Computed values

Compound, Symmetry, Theory, Mean atomic volume [Å3/atom]
monoclinic Ge2 Si1 Sr2, "C2/m, No. 12", r2SCAN, 26.1
triclinic C34H32N4O8Zn2, "P-1, No. 2", r²SCAN+rVV10, 9.2
TaNb2Ga2, P4/mbm, r2SCAN, 16.6
orthorhombic K1 Mg1 Te3 Y1, "Cmcm, No. 63", r²SCAN+rVV10, 33.9
hexagonal Nd5 Sb3, "P63/mcm, No. 193", r²SCAN+rVV10, 30.3
hexagonal H1 Pu1 S1, "P-6m2, No. 187", r2SCAN, 16.2
monoclinic Au3 Ga2 Te4, "C2/c, No. 15", r²SCAN+rVV10, 29.0
orthorhombic Ga2 Ge1 Ru3, "Cmmm, No. 65", r2SCAN, 13.5
TlAgCaF6, P42nm, r2SCAN, 16.4
CsK3S2, P-4m2, r²SCAN+rVV10, 36.1
tetragonal Fe8 Ga1, "I4/mmm, No. 139", r2SCAN, 12.0
MnTaSe4, P2/m, r²SCAN+rVV10, 22.6